Simulation summary

Within DFT (r2SCAN), the (0001) intermetallic SrPdCuAl surface (R3m, no. 160) (top layer Cu, then Al and, on the other side, top layer Sr, then Pd) is found to have an average surface energy of the two slab faces of 0.85 J/m2 and an average isotropic surface stress (positive = tensile) of 0.4 N/m.
A (0 1 1) slab of calcium indium antimonide (Ca11InSb9) (Iba2, no. 45) (top layer Ca, then Ca, Sb, CaInSb2, 2 Ca, Sb, Sb, Ca, Ca and Sb and, on the other side, top layer Sb, then 3 Ca, Sb, Sb and CaSb) was studied in r2SCAN+rVV10, where its average surface energy of the two slab faces equals 0.84 J/m2 and its average isotropic surface stress (positive = tensile) equals 0.6 N/m.
Within r2SCAN+U, the (1 1 0) Sr2MnSi2O7 melilite surface (top layer SiO, then 2 O and, on the other side, top layer Sr, then 2 O) is found to have an average surface energy of the two slab faces of 1.17 J/m2, a filled surface-state level above Ev of 0.17 eV, a depth of empty surface states below the conduction band minimum of 0.65 eV and an average isotropic surface stress (positive = tensile) of -0.1 N/m.
the (0 0 1) intermetallic Ba2MgIn7 surface (P-4m2, no. 115) (top layer half a layer of Ba, then In) was studied in DFT (r2SCAN), where its average surface energy of the two slab faces equals 0.74 J/m2 and its average isotropic surface stress (positive = tensile) equals 0.8 N/m.
Within DFT (r2SCAN), a (0 0 1) slab of titanium niobium nitride (TiNbN2) (P4/mmm, no. 123) (top layer TiN, then NbN and, on the other side, top layer NbN, then TiN) is found to have an average surface energy of the two slab faces of 1.44 J/m2 and an average isotropic surface stress (positive = tensile) of 5.3 N/m.
The (100) surface of Ba2HfSnO6 (Fm-3m) (ending in HfSnO4 over Ba2O2 and, on the other side, ending in Ba2O2 over HfSnO4) was studied in DFT (r2SCAN), where its average surface energy of the two slab faces equals 1.23 J/m2, its filled surface-state level above Ev equals 0.59 eV, its depth of empty surface states below the conduction band minimum equals 1.66 eV and its average isotropic surface stress (positive = tensile) equals 2.4 N/m.
Within DFT (r2SCAN), a (10-10) slab of niobium iron boride (NbFeB) (P-62m, no. 189) (top layer B, then Nb and, on the other side, top layer Fe, then NbFeB) is found to have an average surface energy of the two slab faces of 3.38 J/m2 and an average isotropic surface stress (positive = tensile) of 2.3 N/m.
Within r2SCAN+rVV10, the (0 0 1) ZnIn2Te3Se surface (P1, no. 1) (top layer half a layer of In, then 2 Te and, on the other side, top layer half a layer of In, then Te) is found to have an average surface energy of the two slab faces of 0.61 J/m2, a filled surface-state level above Ev of 0.12 eV and an average isotropic surface stress (positive = tensile) of 0.8 N/m.
Within DFT (r2SCAN), a (1 0 0) slab of aluminum germanide (Al8Ge) (I4/mmm, no. 139) (top layer Al2Ge, then 3 Al and, on the other side, top layer 3 Al, then 3 Al) is found to have an average surface energy of the two slab faces of 0.91 J/m2 and an average isotropic surface stress (positive = tensile) of 0.9 N/m.
the (10-11) Ca3Ga3Ge3O14 surface (P321, no. 150) (top layer 2 O, then Ga and, on the other side, top layer Ca, then O) was studied in DFT (r2SCAN), where its average surface energy of the two slab faces equals 0.90 J/m2 and its average isotropic surface stress (positive = tensile) equals 0.8 N/m.
Within DFT (r2SCAN), the (1 0 0) intermetallic Fe3NiAl4 surface (P4/mmm, no. 123) (top layer 4 Al, then Fe3Ni and, on the other side, top layer Fe3Ni, then 4 Al) is found to have an average surface energy of the two slab faces of 2.22 J/m2 and an average isotropic surface stress (positive = tensile) of 1.5 N/m.
the (2 0 -1) ordered GeSe1.5S0.5 surface (Cm, no. 8) (top layer Se, then S and, on the other side, top layer Se, then Se and 2 Ge) was studied in r2SCAN+rVV10, where its average surface energy of the two slab faces equals 0.13 J/m2 and its average isotropic surface stress (positive = tensile) equals -0.1 N/m.
the (21-30) Cs2NaC6N9 surface (P6_3/m, no. 176) (top layer 0.5 N (out of 2 N), then C, N (out of CN2), 0.5 N (out of NaN), C, N (out of CN2), Cs, half a layer of N and C and, on the other side, top layer half a layer of N, then C, CN (out of CN2), N, NaN0.5 (out of NaN), N, C, CN (out of CN2), Cs, 1.5 N (out of 2 N) and C) was studied in DFT (r2SCAN), where its average surface energy of the two slab faces equals 0.18 J/m2, its filled surface-state level above Ev equals 0.78 eV and its average isotropic surface stress (positive = tensile) equals -0.1 N/m.
the (1 0 0) RhSi3P3 surface (P2_1, no. 4) (top layer half a layer of Si, then P, P, Si and Si and, on the other side, top layer half a layer of Si, then Si2P) was studied in DFT (r2SCAN), where its average surface energy of the two slab faces equals 1.46 J/m2 and its average isotropic surface stress (positive = tensile) equals 0.6 N/m.
A (1 1 0) slab of hafnium niobium silicide (Hf2NbSi2) (P4/mbm, no. 127) (top layer Hf, then 2 Nb and, on the other side, top layer Si, then Hf2Si2) was studied in DFT (r2SCAN), where its average surface energy of the two slab faces equals 2.70 J/m2 and its average isotropic surface stress (positive = tensile) equals 2.5 N/m.
Within DFT (r2SCAN), the (001) surface of Pr3OsO7 (Cmcm) (ending in Pr2O3 over 2 O and, on the other side, ending in 2 O over PrOs) is found to have an average surface energy of the two slab faces of 1.25 J/m2, a filled surface-state level above Ev of 0.51 eV and an average isotropic surface stress (positive = tensile) of 0.1 N/m.
Within DFT (r2SCAN), a (0 0 1) slab of copper gallium aluminum selenide (Cu2GaAlSe4) (I-4, no. 82) (top layer half a layer of CuGa, then 2 Se) is found to have an average surface energy of the two slab faces of 0.72 J/m2, a depth of empty surface states below the conduction band minimum of 0.76 eV and an average isotropic surface stress (positive = tensile) of 0.5 N/m.
the (1 0 1) La3Ni2P2N3 surface (I4/mmm, no. 139) (top layer half a layer of La, then N and La and, on the other side, top layer half a layer of La, then Ni) was studied in DFT (r2SCAN), where its average surface energy of the two slab faces equals 1.54 J/m2 and its average isotropic surface stress (positive = tensile) equals 0.4 N/m.
Within DFT (r2SCAN), the (1 0 0) intermetallic SrZn5 surface (Pnma, no. 62) (top layer half a layer of Zn, then Zn and, on the other side, top layer half a layer of Zn, then Sr) is found to have an average surface energy of the two slab faces of 0.93 J/m2 and an average isotropic surface stress (positive = tensile) of 0.6 N/m.
the (0 1 1) ordered In0.2Al0.8Sb surface (Imm2, no. 44) (top layer half a layer of Al, then Sb and In and, on the other side, top layer half a layer of Al, then Sb) was studied in r2SCAN+rVV10, where its average surface energy of the two slab faces equals 0.90 J/m2 and its average isotropic surface stress (positive = tensile) equals 0.9 N/m.
Within DFT (r2SCAN), the (11-21) surface of Zr3Pd2PtIn3 (P-62m) (ending in half a plane of Pt over In and, on the other side, ending in half a plane of Pt over 2 Pd) is found to have an average surface energy of the two slab faces of 1.52 J/m2 and an average isotropic surface stress (positive = tensile) of 1.6 N/m.
Within DFT (r2SCAN), the (2 2 1) Ta4CN3 surface (Pm-3m, no. 221) (top layer CN (out of Ta2CN), then Ta2N2 and, on the other side, top layer 2 Ta (out of Ta2CN), then Ta2N2) is found to have an average surface energy of the two slab faces of 2.30 J/m2 and an average isotropic surface stress (positive = tensile) of 1.1 N/m.
A (2 1 1) slab of copper vanadium oxide (CuVO3) (Im-3, no. 204) (top layer O, then O and Cu2V2O2 and, on the other side, top layer O, then O and O) was studied in DFT (r2SCAN), where its average surface energy of the two slab faces equals 0.67 J/m2 and its average isotropic surface stress (positive = tensile) equals 0.5 N/m.
Within DFT (r2SCAN), the (2 1 1) filled skutterudite YRu4P12 surface (top layer P, then YRu2 and, on the other side, top layer P, then P, P, P and Ru2P2) is found to have an average surface energy of the two slab faces of 1.65 J/m2 and an average isotropic surface stress (positive = tensile) of -0.1 N/m.